CoPd2Ni2 (space group I4/mmm), neutral H interstitial, 25-atom cell; DFT (r2SCAN); density of states within about 0.4 eV of the Fermi level 0.980 states/eV per atom; spin polarisation near the Fermi level -69.93 %; net spin moment of the cell 20.91 μB; largest spin moment on one atom 2.166 μB
orthorhombic ScNb2B4 (space group Immm), (010) face, 5.0 Å film; DFT-PBEsol; work function 4.30 eV
Sc2Ni2BiSb (space group R3m); AM05; calculated widest gap near the Fermi level 0.217 eV; calculated gap between filled and empty levels 0.217 eV
monoclinic VNi2Ge (space group P21/m); hybrid DFT (HSE06) (remark: doubtful: it includes the strain energy of another functional's geometry); energy of formation -0.23 eV per atom
tetragonal V5Cr4Ni (space group P4/mmm), (101) face, 11.3 Å film; hybrid DFT (HSE06); calculated band gap 0.00 eV
tetragonal SrHfIr2Al (space group I-4m2), Ta on the Hf site, 1 in 5; MS1; density of states within about 0.4 eV of the Fermi level 0.522 states/eV per atom
tetragonal Co2WSi2 (space group I4/mmm), (100) face, 7.0 Å film; r2SCAN-L; density of states within about 0.2 eV of the Fermi level 0.807 states/eV per atom
rhombohedral Fe2O3 (ferric oxide) (space group R-3c), F on the O site, 16.7% F; DFT (r2SCAN); lattice constant a 5.146 Å; lattice constant c 13.85 Å; mean distance from the doped site to its 4 nearest neighbours 2.202 Å; change in volume per atom 22.23 %
orthorhombic TaPt (space group Pmma); rev-vdW-DF2; density of states within about 0.2 eV of the Fermi level 0.782 states/eV per atom; mean Fermi velocity 4.053 10⁵ m/s
Ta6Ru5Rh (space group C2/m), (100) surface, 18.7 Å film; r2SCAN+SOC; work function 4.60 eV
Ba4SSe3 (space group Pmmm); PET-MAD-S 1.6 (machine-learned potential); bulk modulus 41 GPa
rhombohedral VIn2AlO6 (space group R3); HISS; calculated widest gap near the Fermi level 3.794 eV; calculated gap between filled and empty levels 3.794 eV; largest spin moment on one atom 1.666 μB
La3Zn2Sn2 (space group Immm), neutral La vacancy (7-fold site), 35-atom cell, from the pure elements; hybrid DFT (HSE06) (remark: doubtful: it includes the strain energy of another functional's geometry); defect formation energy 3.08 eV
Cu3ScIn2O6 (space group C2/m); DFT (LDA) (remark: doubtful: it includes the strain energy of another functional's geometry); energy of formation -1.75 eV per atom
Nb2W2S7Te (space group P3m1), Sb substituting for Nb (3-fold site), 16.7% Sb; HSE06+D3(BJ); density of states within about 0.4 eV of the Fermi level 0.248 states/eV per atom
cubic NaPt3O4 (space group Pm-3n), C on the O site, 1 in 16; hybrid DFT (HSE06) (remark: doubtful: it includes the strain energy of another functional's geometry); substitution energy 2.90 eV
Heusler CeCu2In, (110) face, 7.0 Å film; DFT (r2SCAN); work function 3.18 eV
monoclinic HfZrNiGeSi (space group Cm); SevenNet-l3i5 (machine-learned potential); transverse speed of sound in a polycrystal 2.753 km/s; elastic Debye temperature 361.4 K
VCr2Mn3 (space group P4/mmm), (110) surface, 9.9 Å film; DFT (LDA); calculated band gap 0.00 eV
trigonal Hf3C2N (space group P-3m1), (10-10) face, 11.2 Å film; hybrid DFT (HSE06); density of states within about 0.2 eV of the Fermi level 0.207 states/eV per atom
Rh2Co5 (space group R-3m), (11-20) surface, 6.4 Å film; DFT (r2SCAN); density of states within about 0.2 eV of the Fermi level 0.952 states/eV per atom; spin polarisation near the Fermi level -58.19 %; largest spin moment on one atom 2.149 μB
monoclinic Hf3Ti2S10 (space group C2/m), ultrathin sheet, 1 layer; DFT (LDA); ionization potential 6.31 eV
orthorhombic CdHg2Se2Te (space group Cmc21), (100) face, 13.2 Å film; r2SCAN+D3(BJ)-ATM; ionization potential 5.55 eV
Pd3Se2 (space group Cmcm), (100) surface, 5.4 Å film; SOGGA; work function 4.83 eV